Computed values

r2SCAN gives Ba8AgAu5 in I-4 a closest Ba–Au contact distance of 3.28 Å and a closest Ba–Ag contact distance of 3.34 Å.
r2SCAN+rVV10 predicts that PdGeSe3 in C2/m has a conduction-band effective mass of 0.39 m_e.
r2SCAN predicts that V2CrMn in F-43m, no. 216 has a mean atomic volume of 12.9 Å3/atom.
r2SCAN predicts that Sr3Cu2Si3 in Cmcm has a mean atomic volume of 23.8 Å3/atom.
r2SCAN gives Zr3NbC4 in R-3m, no. 166 a per-atom electron population of the occupied Zr(4d) states of 2.8, a per-atom electron population of the occupied Nb(4d) states of 3.8, a per-atom electron population of the occupied C(2p) states of 3.3 and a normalized first moment of the occupied C 2p projected density of states about EF of -3.20 eV.
r2SCAN+rVV10 predicts that Rb2NbBr5Cl in I4mm has a formation energy per atom of -1.61 eV/atom.
r2SCAN+rVV10 predicts that K3Ce3TiSe8 in R-3m has a μ_Ce of 0.99 Bohr magnetons and a μ_Ti of 0.05 Bohr magnetons.
r2SCAN predicts that Sm3MnAlS7 in P63, no. 173 has a per-atom electron population of the occupied Sm(5d) states of 1.8, a per-atom electron population of the occupied Mn(3d) states of 5.3, a VBM-referenced center of mass of the occupied Mn 3d partial DOS of -2.71 eV, a per-atom electron population of the occupied Al(3p) states of 1.6, a per-atom electron population of the occupied S(3p) states of 4.8 and a VBM-referenced center of mass of the occupied S 3p partial DOS of -2.76 eV.
r2SCAN predicts that LaAuZn2 in Cmcm, no. 63 has a Vzz(La) of 7.82 ×10²¹ V/m², a quadrupole asymmetry parameter for lanthanum of 0.44, a magnitude of e²qQ/h at the La site of 39.0 MHz, a La NQR frequency ν_NQR (highest line) of 8.18 MHz, a Vzz(Zn) of -2.73 ×10²¹ V/m² and a quadrupole asymmetry parameter for zinc of 0.36.
r2SCAN predicts that Ba2CdGa7 in P-4m2, no. 115 has an average QTAIM charge of Ba of 1.21 e, an average QTAIM charge of Cd of -0.17 e and an average QTAIM charge of Ga of -0.32 e.
r2SCAN gives Pt3InSb2 in Cmcm, no. 63 a width of the hyperbolic frequency range of 0.00 eV and a ⟨ε2^inter⟩ (800–2500 nm) of 40.
r2SCAN gives Ti3Nb2C4 in C2/m, no. 12 a real part of the dielectric function at 633 nm of 7.3 and an imaginary part of the dielectric constant at a wavelength of 633 nm of 22.